DFT results

| compound | space group | case | observed | functional | result |
|---|---|---|---|---|---|
| orthorhombic indium monosulfide | Pnnm | - | - | PBEsol | lowest q = 0 optical phonon frequency ν_opt (minus sign if imaginary) 42.06 cm-1; average electronic part of the relative permittivity 10.40; static refractive index n(0) averaged over directions 3.224 |
| intermetallic MnFe | P4/mmm | +0.8% strain applied along the [001] axis | - | MACE-MPA-0 (machine-learned potential) | lowest q = 0 optical phonon frequency ν_opt (minus sign if imaginary) 79.27 cm-1 |
| lithium scandate | Pnma | - | - | PBEsol | lowest q = 0 optical phonon frequency ν_opt (minus sign if imaginary) 94.81 cm-1; average electronic part of the relative permittivity 3.762; static refractive index n(0) averaged over directions 1.940 |
| ordered W0.25Mo0.75S2 | P-6m2 | - | - | PBE+D3(BJ) | lowest q = 0 optical phonon frequency ν_opt (minus sign if imaginary) 22.49 cm-1; average electronic part of the relative permittivity 12.48; static refractive index n(0) averaged over directions 3.533 |
| indium monotelluride | - | 2D form | - | PBEsol | lowest q = 0 optical phonon frequency ν_opt (minus sign if imaginary) 30.62 cm-1 |
| intermetallic TiWAl2 | Pmmm | - | - | PBEsol | lowest q = 0 optical phonon frequency ν_opt (minus sign if imaginary) 31.39 cm-1 |
| Al3B5N8 | Amm2 | - | - | MACE-MPA-0+D3(BJ) (machine-learned potential) | lowest q = 0 optical phonon frequency ν_opt (minus sign if imaginary) -151.6 cm-1 |
| intermetallic Mn6GaSn | P-6m2 | - | - | MACE-MPA-0 (machine-learned potential) | lowest q = 0 optical phonon frequency ν_opt (minus sign if imaginary) 73.07 cm-1 |
| δ-HAlO2 | Pmn21 | - | HAlO2 (boehmite, Cmcm): refractive index 1.624 (at 589 nm, single value) | PBEsol | lowest q = 0 optical phonon frequency ν_opt (minus sign if imaginary) 275.4 cm-1; average electronic part of the relative permittivity 3.242; static refractive index n(0) averaged over directions 1.800 |
| rock-salt HfC | Fm-3m | -1% uniaxial strain along [001] | - | PBEsol | lowest q = 0 optical phonon frequency ν_opt (minus sign if imaginary) 443.1 cm-1 |
| TiBrCl | P4/nmm | - | - | PBE | lowest q = 0 optical phonon frequency ν_opt (minus sign if imaginary) -27.94 cm-1 |
| Al2NP | Pmc21 | - | - | PBE+D4 | lowest q = 0 optical phonon frequency ν_opt (minus sign if imaginary) 135.3 cm-1 |
| intermetallic WMo2 | P-3m1 | biaxial ε∥ = -0.5%, (0001) plane | - | r²SCAN | lowest q = 0 optical phonon frequency ν_opt (minus sign if imaginary) 185.2 cm-1 |
| niobium diselenide | - | 2D form, isotropic in-plane strain of +1% | - | PET-OMat-S (machine-learned potential) | lowest q = 0 optical phonon frequency ν_opt (minus sign if imaginary) 121.6 cm-1 |
| aluminum chloride | - | 2D form, isotropic in-plane strain of +2% | - | PET-OMat-S (machine-learned potential) | lowest q = 0 optical phonon frequency ν_opt (minus sign if imaginary) 100.5 cm-1 |
| ordered BaTe0.75Se0.25 | Pm-3m | - | - | MACE-MPA-0 (machine-learned potential) | lowest q = 0 optical phonon frequency ν_opt (minus sign if imaginary) 40.12 cm-1 |
| strontium barium lead sulfide SrBaPb2S6 | I-42m | - | - | SevenNet-l3i5 (machine-learned potential) | lowest q = 0 optical phonon frequency ν_opt (minus sign if imaginary) -85.03 cm-1 |
| Na2NbSbO6 | R-3 | - | - | SevenNet-0 (machine-learned potential) | lowest q = 0 optical phonon frequency ν_opt (minus sign if imaginary) 68.13 cm-1 |
| Sb2V2P3Cl3 | Pmm2 | - | - | SevenNet-l3i5 (machine-learned potential) | lowest q = 0 optical phonon frequency ν_opt (minus sign if imaginary) -67.65 cm-1 |
| cubic boron phosphide | - | -1.5% strain applied along the [111] axis | - | GFN1-xTB (tight binding) | lowest q = 0 optical phonon frequency ν_opt (minus sign if imaginary) 787.1 cm-1 |
| Al2Se2Te | R-3m | - | - | PBE+D3 | lowest q = 0 optical phonon frequency ν_opt (minus sign if imaginary) -40.96 cm-1 |
| GeSi3 | P3m1 | - | - | PET-OMat-S (machine-learned potential) | lowest q = 0 optical phonon frequency ν_opt (minus sign if imaginary) 92.20 cm-1 |
| indium aluminum nitride InAl2N3 | P3m1 | +1% strain applied along the [11-20] axis | - | PBE | lowest q = 0 optical phonon frequency ν_opt (minus sign if imaginary) 106.8 cm-1 |
| α-gallium nitride | - | -1.2% strain applied along the [1-100] axis | - | optB88-vdW | lowest q = 0 optical phonon frequency ν_opt (minus sign if imaginary) 128.7 cm-1 |